Q: What does r2SCAN give for trigonal YAlWO6 in P312, No. 149?
A: The lowest optical phonon at the zone centre (negative if imaginary) is 126.5 cm⁻¹, the mean electronic relative permittivity is 4.170, the long-wavelength refractive index (mean over directions) is 2.042 and the birefringence (extraordinary less ordinary index) is -0.090.

Task: estimate the r2SCAN result for ScInAl2N4 in P2/m.
Answer: bulk modulus 231 GPa